DFT results

With r2SCAN+rVV10, we obtain for TiN(100) + 8.4 Cl/nm² (adsorbed on the bare surface) (0.71 nm² cell) (remark: from a provisional projection) a ⟨ICOHP⟩ of intact Ti–N back bonds, before modification, surface Ti sites taking up 1 added Cl of -3.52 eV and a final-state average ICOHP of the unbroken back bonds to N of surface Ti atoms having 1 added Cl neighbors of -3.00 eV. With r2SCAN+rVV10, we obtain for initially bare cubic TaN(100) with 2.6 N per nm² removed and 3 Cl put in place of each (0.77 nm² cell) (remark: from a provisional projection; r2SCAN+rVV10's magnetism here may be an artefact; the starting surface has a lower form) a ⟨ICOHP⟩ of intact Ta–N back bonds, before modification, surface Ta sites taking up 1 added Cl of -4.12 eV and a final-state average ICOHP of the unbroken back bonds to N of surface Ta atoms having 1 added Cl neighbors of -3.85 eV.